formula & case & theory & remark & result \\
\hline
H-covered Si(001)-2×1, with one Ge atom just under the site & reaction SiCl2(g) + H* → SiHCl2* (insertion in a surface bond) at a surface Si atom, 2.36 nm² cell & r2SCAN+rVV10 & not checked against measurements & reactant adsorption energy (negative if bound) -0.63 eV; product energy referenced to the separated reactants -2.01 eV \\
amorphous SiO2 with 4.1 F per nm² & etch step (*O)2SiF2 + CHF3(g) → (*O)SiF3 + *OCHF2 (CHF3 breaking the Si-O back bond), at the Si that starts bonded to F at 1.56, F at 1.58, O at 1.60 and O at 1.61 Å, whose 1.61 Å bond breaks, 1.45 nm² cell & HSE06-D3(BJ)//r2SCAN+rVV10 with a CCSD(T) cluster correction & not checked against measurements; one patch of a glass that a learned potential made; one site of one small amorphous model; the surface is metastable, as it has a lower form & E$_{ads}$ of the reactant (negative if bound) -0.27 eV; relative energy of the product (separated reactants = 0) -0.12 eV \\
Si(100)-(2×1) surface with every surface dimer terminated by one F per atom & etch step F2(g) → F (on a further Si) + F (on its neighbour Si and the site's own Ge), with the surface's Si-Ge (the named bond) parted (the first reaction of F2 near the Ge-Si back bond of (*Si)2(*SiF)GeF; Ge in place of the reacting Si atom), 1.18 nm² slab cell & HSE06-D3(BJ)//r2SCAN+rVV10 & not checked against measurements & reactant adsorption energy before reaction (negative means binding) 0.02 eV; energy of reaction, separated reactants to product -5.29 eV \\
pristine wurtzite ZnO(10-10) & reaction MoO2Cl2 → MoO2Cl* + Cl* (dissociative adsorption), in-plane supercell area 1.34 nm² & r2SCAN+rVV10 & not checked against measurements & reactant adsorption energy (negative if bound) -2.40 eV; product energy referenced to the separated reactants -3.12 eV \\
beta-Si$_{3}$N$_{4}$ (0001) surface bearing 6.0 NH$_{2}$ and 6.0 NH per nm² & etch step (*N)2(*NH)Si(CF3) + H2O(g) → (*N)2Si(CF3)(OH) + *NH2 (H2O breaking the Si-N back bond (to *NH)), 1.50 nm² slab cell & ωB97M-V//r2SCAN+rVV10 & not checked against measurements & reactant adsorption energy before reaction (negative means binding) -0.45 eV; energy of reaction, separated reactants to product 1.85 eV \\
H-terminated Ge(110) & reaction SiCl4(g) + H* → SiCl3* + HCl(g) (exchange with a surface group; the two bonds swap partners) at a surface Ge atom, in-plane supercell area 1.36 nm² & rev-vdW-DF2//r2SCAN+rVV10 & not checked against measurements & reactant adsorption energy (negative if bound) -0.29 eV; net reaction energy including product desorption, from separated reactants to separated products 0.46 eV \\
4H-SiC(0001), with one F on each top Si atom & etch step (*C)3SiF + H(g) → (*C)2SiHF + *C• (H• breaking the Si-C back bond, from the Si side), 0.98 nm² cell & HSE06-D3(BJ)//r2SCAN+rVV10 with a ωB97M-V cluster correction & not checked against measurements; on the hexagonally stacked one of this polytype's two terraces & E$_{ads}$ of the reactant (negative if bound) -0.01 eV; relative energy of the product (separated reactants = 0) 0.98 eV \\
uncovered monoclinic HfO$_{2}$ (001) & etch step SOCl2(g) → Cl (on 2 Hf) + SOCl (on 2 Hf and 1 O) (SOCl2 breaking its S-Cl bond), 1.06 nm² slab cell & ωB97M-V//r2SCAN+rVV10 & not checked against measurements; the surface is metastable, as it has a lower form & reactant adsorption energy before reaction (negative means binding) -1.46 eV; energy of reaction, separated reactants to product -3.50 eV \\